According to HSE06-D3(BJ) on r²SCAN+rVV10 geometries, a bilayer of GaSe-type Ga2SeTe (Se-Ga-Ga-Te from the bottom) midway between AbbA BccB and AbbA CaaC stacking (stacking order: bottom → top, anions: uppercase) (remark: not checked against measurements; sensitive to the layer spacing, which this method didn't relax) has a total energy minus that of the AbbA BccB stacking sequence of 29.95 meV per unit cell.
At the rev-vdW-DF2 level, a bilayer of GaSe-type GaInSe2 (Se-Ga-In-Se from the bottom) on GaSe-type GaInSe2 (Se-In-Ga-Se from the bottom) in AbbA AbbA stacking (stacking order: bottom → top, anions: uppercase) (remark: not checked against measurements; sensitive to the choice of valence shells) shows a total energy minus that of the AbbA BccB stacking sequence of 81.04 meV per unit cell and an interlayer spacing d (between the facing atomic planes) of 3.865 Å.
At the r²SCAN+rVV10 level, a bilayer of GaSe-type Ga2SSe (Se-Ga-Ga-S from the bottom) on GaS in AbbA CaaC stacking (sites lettered from the bottom, anions in capitals, strained to a common lattice) (remark: not checked against measurements) shows a total energy minus that of the AbbA BccB stacking sequence of -1.97 meV per unit cell, an interlayer spacing d (between the facing atomic planes) of 3.259 Å, an out-of-plane potential difference (top minus bottom, in vacuum) of -194.6 mV, a rigid-layer shear (C) mode frequency of 14.9 cm^-1, an interlayer breathing mode frequency in the rigid-layer approximation of 27.9 cm^-1 and a bottom-to-top interlayer electron transfer Δn of -0.79 ×10¹² cm⁻².
At the rev-vdW-DF2 level, a bilayer of GaSe-type Ga2SSe (S-Ga-Ga-Se from the bottom) on GaSe in AbbA AbbA stacking (site letters run upward, cations lowercase and anions uppercase, layers constrained to equal in-plane lattice constants) (remark: not checked against measurements; sensitive to the choice of valence shells) shows a total energy minus that of the AbbA BccB stacking sequence of 68.71 meV per unit cell and an interlayer spacing d (between the facing atomic planes) of 3.811 Å.
At the r²SCAN+rVV10 level, a parallel bilayer of GaSe with its upper layer shifted 5/12 of the cell's long diagonal from AbbA AbbA stacking (at +2% biaxial strain, sites lettered from the bottom, anions in capitals, AbbA BccB is at 1/3) (remark: not checked against measurements) shows a total energy minus that of the AbbA BccB stacking sequence of 8.86 meV per unit cell, an interlayer spacing d (between the facing atomic planes) of 3.341 Å and an out-of-plane potential difference (top minus bottom, in vacuum) of -9.7 mV.
According to rev-vdW-DF2, a parallel bilayer of GaSe-type AlSe on GaSe in AbbA AbbA stacking (sites lettered from the bottom, anions in capitals, strained to a common lattice) (remark: not checked against measurements; sensitive to the choice of valence shells) has a total energy minus that of the AbbA BccB stacking sequence of 65.58 meV per unit cell and an interlayer spacing d (between the facing atomic planes) of 3.866 Å.